{"compound": "double perovskite Ba2MgMoO6", "method": "EV93", "remark": "doubtful", "direction-averaged hole mass mh (harmonic mean) [m_e]": 1.896}
{"compound": "C10H10Br2N2Pd", "space_group": "C2/m", "system": "-2% biaxial strain in the (100) plane", "method": "r²SCAN+rVV10", "remark": "doubtful", "direction-averaged hole mass mh (harmonic mean) [m_e]": 3.150}
{"compound": "CH3N3O2S", "space_group": "P-1", "system": "+3% uniaxial strain along [001]", "method": "rVV10", "remark": "doubtful", "direction-averaged hole mass mh (harmonic mean) [m_e]": 4.958}
{"compound": "CsHI2", "space_group": "I4/mcm", "system": "-1.5% strain along the [100] axis, no transverse cell relaxation", "method": "DFT (PBEsol)", "direction-averaged hole mass mh (harmonic mean) [m_e]": 0.935, "strain-induced change in total energy [meV/atom]": 0.452, "uniaxial stress (tension positive) [GPa]": -0.243}
{"compound": "HfS2O6", "space_group": "P-3m1", "method": "DFT (LDA)", "direction-averaged hole mass mh (harmonic mean) [m_e]": 1.710}
{"compound": "Ba3ZnAs2O", "space_group": "P4/mmm", "method": "DFT (PBEsol)", "remark": "doubtful: the gap is so narrow that the bands may be inverted", "direction-averaged hole mass mh (harmonic mean) [m_e]": 0.244}
{"compound": "RaCaScPO6", "space_group": "F-43m", "system": "on the lattice of RaCaScSbO6", "method": "LAK", "remark": "doubtful", "direction-averaged hole mass mh (harmonic mean) [m_e]": 1.631}
{"compound": "PbCuSeF", "space_group": "P4/nmm", "method": "TASK", "direction-averaged hole mass mh (harmonic mean) [m_e]": 1.038}